Simulation summary

r²SCAN+SOC run on monoclinic Sc2S3 (space group C2/m, #12) finished: undoped Seebeck coefficient α at 600 K (scattering rate ∝ DOS) = -228 uV/K, undoped Seebeck coefficient α at 900 K (scattering rate ∝ DOS) = -208 uV/K
DFT (r2SCAN) run on orthorhombic Li2Si2O5 (space group Pbcn, #60) finished: max. phonon frequency = 1272 cm⁻¹, average phonon frequency = 513 cm⁻¹, Debye temperature from the mean lattice vibrational frequency = 984 K, largest phonon DOS gap = 123 cm⁻¹, vibrational zero-point energy = 95.4 meV/atom, constant-volume specific heat capacity at 298 K = 0.943 J g⁻¹ K⁻¹